At the PBEsol ΔSCF on r2SCAN+rVV10 geometries level, a surface Zn atom (bonded to 3 O, and to Cl of the adsorbate; 0.2 Å below the adsorbate-free surface's top heavy atom) beside the adsorbed product of the step Si2Cl6 → SiCl3* + SiCl3* (SiCl3 = trichlorosilyl) on ZnO(10-10) (wurtzite, clean surface) (coverage 0.75 per nm²) (remark: its lab check passed, but had no case like this; its calibration, in a metal, may not carry over; the product may have lower forms) shows a Zn 2p3/2 BE (vs. E_vac of the adsorbate-free surface, one-point calibration to experiment) of 1026.81 eV.